BaNbF₇ (space group Pa3̄, no. 205) / r2SCAN meta-GGA / volume: 13.5 Å³ per atom
Ag₃Mg₄Mo₆O₂₄ (space group P1̄, no. 2) / r2SCAN meta-GGA / volume: 14.4 Å³ per atom